Computed values

r²SCAN+U, scaled to measurement gives CdZn₄Se₄S [Imm2, no. 44] an energy of Mn²⁺'s emission from r2SCAN+U of 2.26 eV.